First-principles data

gaseous IrBr2, name: iridium dibromide
functional: ωB97M-V//ωB97X-D3(BJ)
contribution of iridium 5d atomic orbitals to the molecular orbital holding the excess electron in the relaxed anion: 92 %
contribution of bromine 4p atomic orbitals to the molecular orbital holding the excess electron in the relaxed anion: 7 %
rms radius of the added electron's orbital at the anion equilibrium geometry: 1.3 Å

gaseous IrCl2Br2, name: dibromodichloroiridium
functional: ωB97M-V//ωB97X-D3(BJ)
contribution of iridium 5d atomic orbitals to the molecular orbital holding the excess electron in the relaxed anion: 64 %
contribution of bromine 4p atomic orbitals to the molecular orbital holding the excess electron in the relaxed anion: 18 %
contribution of chlorine 3p atomic orbitals to the molecular orbital holding the excess electron in the relaxed anion: 17 %
rms radius of the added electron's orbital at the anion equilibrium geometry: 1.8 Å